Simulation summary

We ran optPBE-vdW on Mg5Y (P4/mmm) and found that its spectral reflectance at 589 nm is 75.50 %, its n(589 nm) is 2.114, its extinction coefficient at 589 nm is 4.981, its n(193 nm) is 0.308 and its extinction coefficient at 193 nm is 1.411.
We ran rVV10 on NbIr (Pmma) and found that its spectral reflectance at 589 nm is 59.18 %, its n(589 nm) is 3.989, its extinction coefficient at 589 nm is 3.768, its n(193 nm) is 1.010 and its extinction coefficient at 193 nm is 2.634.
We ran DFT (PBEsol) on RbKAg2Cl6 (P-1) and found that its spectral reflectance at 589 nm is 8.369 %, its n(589 nm) is 1.475, its extinction coefficient at 589 nm is 0.560, its n(193 nm) is 2.057 and its extinction coefficient at 193 nm is 0.426.
We ran DFT (PBEsol) on Ga8P4As3Sb (P3m1) and found that its spectral reflectance at 589 nm is 38.79 %, its n(589 nm) is 4.263, its extinction coefficient at 589 nm is 0.399, its n(193 nm) is 1.091 and its extinction coefficient at 193 nm is 2.610.
In experiments on InSb (phase not stated), the refractive index is 4 (near the band-gap wavelength). We ran r2SCAN+D4 on indium antimonide (Cmcm) and found that its spectral reflectance at 589 nm is 68.29 %, its n(589 nm) is 3.618, its extinction coefficient at 589 nm is 4.931, its n(193 nm) is 0.776 and its extinction coefficient at 193 nm is 2.121.
When Sb2S2Se (Immm) is calculated with MVS, the spectral reflectance at 589 nm is 49.87 %, the n(589 nm) is 4.697, the extinction coefficient at 589 nm is 2.242, the n(193 nm) is 1.035 and the extinction coefficient at 193 nm is 1.619.
We ran r2SCAN meta-GGA on Hf4Si2AsS (P-6m2) and found that its spectral reflectance at 589 nm is 52.16 %, its n(193 nm) is 1.851 and its extinction coefficient at 193 nm is 2.433.
When VNiGe (P-6m2) is calculated with r2SCAN meta-GGA, the spectral reflectance at 589 nm is 47.44 %, the n(589 nm) is 3.553, the n(193 nm) is 1.870 and the extinction coefficient at 193 nm is 2.148.